First-principles data

Task: estimate the r2SCAN+rVV10 result for a Ge atom (in Cl3Ge; bonded to 3 Cl, and to O of the surface) of reacted GeCl4 (split into Cl3Ge (on Al and O) and Cl (on Al)) on pristine (0001) facet of α-phase Al2O3 (surface coverage 0.73 nm⁻²) (remark: other products may be lower).
Answer: distance from Ge to its nearest bonded Cl neighbour 2.08 Å, length of the longest germanium–chlorine bond 2.23 Å, interatomic distance of the Ge-O bond (adsorbate to substrate) 1.76 Å and height above the topmost non-hydrogen atom of the adsorbate-free surface 1.9 Å